amorphous In-Ga-Zn-O (In:Ga:Zn = 2:1:1), metal atom (of those within 4 Å) whose 1s level changes most at interstitial H (charge +1) by HSE06 ΔSCF on r²SCAN geometries (remark: not checked against measurements; a learned potential made the glass; some sites aren't minima in HSE06; some sites include a lasting rearrangement of the glass) → site-to-site variation (1σ) in the Zn 2p core-level shift across the 7 sites where the atom in question is Zn 0.25 eV
amorphous In-Ga-Zn-O (In:Ga:Zn = 2:1:2), metal with a share of the trapped electrons at an O vacancy holding one H (charge -1; with two electrons trapped on metals) by LAK ΔSCF on r²SCAN geometries (remark: not checked against measurements; a learned potential made the glass; most sites may ionize in a larger cell; some sites include a lasting rearrangement of the glass; most sites are probably less stable than at charge +1) → site-to-site variation (1σ) in the Zn 2p core-level shift across the 5 sites where the atom in question is Zn 0.41 eV
amorphous InGaZnO4 cooled from the melt at 3 K/ps, metal with a share of the trapped electrons at an O vacancy holding one H (charge -1; with two electrons trapped on metals) by r²SCAN ΔSCF (remark: not checked against measurements; a learned potential made the glass; most sites may ionize in a larger cell; most sites are probably less stable than at charge +1) → site-to-site variation (1σ) in the Zn 2p core-level shift across the 9 sites where the atom in question is Zn 0.18 eV
amorphous In-Ga-Zn-O (In:Ga:Zn = 5:1:6), metal atom (of those within 4 Å) whose 1s level changes most at an O vacancy (charge +2) by HSE06 ΔSCF on r²SCAN geometries (remark: not checked against measurements; a learned potential made the glass; some sites include a lasting rearrangement of the glass) → site-to-site variation (1σ) in the Zn 2p core-level shift across the 14 sites where the atom in question is Zn 0.39 eV